Calculated properties

When Al₃CoAg₂ in P4/mmm is calculated with DFT (r2SCAN), the DOS within ~0.2 eV of EF is 0.196 states/eV per atom, the electron spin polarization in an energy window around EF is -10.34 %, the Hill shear modulus is 45.25 GPa, the Hill Young's modulus EH is 121.3 GPa, the elastic tensor component C11 is 185.2 GPa and the elastic tensor component C12 is 87.34 GPa.
We ran MACE-MPA-0 (machine-learned potential) on Fe₄ScSrGe₄ in C2/m and found that its Hill shear modulus is 39.31 GPa, its Hill Young's modulus EH is 100.5 GPa, its Poisson's ratio νH in the Hill approximation is 0.279, its vL (polycrystal) is 4.430 km s⁻¹, its polycrystalline shear wave velocity is 2.453 km s⁻¹ and its Debye temperature from elastic constants is 320.0 K.
When LuLiO₂ in I4₁/amd (+1.5% biaxial strain in the (110) plane) is calculated with DFT-PBEsol, the hole effective mass mh* harmonically averaged over directions is 0.965 m_e, the energy difference ΔE with respect to the unstrained lattice is 3.046 meV/atom and the mean biaxial stress (tension positive) is 3.102 GPa.
We ran PET-OMat-S (machine-learned potential) on La3Ni2N6 in I4/mmm (remark: without LO-TO splitting) and found that its ω_max(Γ) is 586 cm-1.
When Cu₃LaO₄ in Pm3̄n (at 12 GPa) is calculated with WC, the DOS within ~0.4 eV of EF is 0.384 states/eV per atom.
We ran DFT (r2SCAN) on Sc6ZrTiO2 in Cm (on the lattice of Sc6HfZrO2) and found that its bulk elastic modulus is 82 GPa.
We ran PET-MAD-S 1.6 (machine-learned potential) on cubic PbCsBr₃ (+0.5% uniaxial strain along [110]) and found that its energy difference ΔE with respect to the unstrained lattice is 0.051 meV/atom and its applied uniaxial stress (σ > 0 for tension) is 0.080 GPa.
When kesterite-type ZnCu₂GeTe₄ (at 1.5 GPa) is calculated with vdW-DF2, the cell volume per atom is 30.0 Å³ per atom.
We ran DFT (r2SCAN) on Ni₅Li in R32 (spins ferromagnetic) and found that its DOS within ~0.4 eV of EF is 1.052 states/eV per atom, its electron spin polarization in an energy window around EF is -72.21 % and its largest single-site spin moment (m_max) is 0.760 Bohr magnetons.
When MoHf₃C₄ in I4/mmm is calculated with PET-OMAD-S (machine-learned potential), the bulk elastic modulus is 248 GPa.
When BiInBa₆Sb in P6̄ is calculated with vdW-DF (remark: doubtful: it includes the strain energy of another functional's geometry), the formation energy is -0.80 eV/atom.
We ran PET-OMat-S (machine-learned potential) on Ga₃CoTi₄ in P4/mmm and found that its bulk elastic modulus is 120 GPa.